DFT results

- AgAs2O6 in C2/m: HSE theoretical lowest direct bandgap 1.93 eV
- Ca6N3Br2Cl in P-3m1: r²SCAN m<sub>n</sub>* parallel to the (001) plane 0.60 m_0, electron effective mass along c 0.68 m_0
- CsTlBeF<sub>4</sub> in P2<sub>1</sub>/m, monoclinic: r²SCAN Cs-site V<sub>zz</sub> 4.22 ×10²¹ V/m², η of the EFG at Cs 0.33, absolute value of the nuclear quadrupole coupling constant of cesium 0.350 MHz, highest ν<sub>NQR</sub>(Cs) 0.074 MHz, Tl-site V<sub>zz</sub> -6.18 ×10²¹ V/m², η of the EFG at Tl 0.92
- C<sub>18</sub>H<sub>26</sub>CuN<sub>4</sub>O<sub>8</sub>S<sub>2</sub> in P-1, triclinic: r2SCAN+rVV10 depth of the other spin channel's band edge below the valence band maximum 0.24 eV, absolute difference between majority- and minority-spin CBM energies 2.07 eV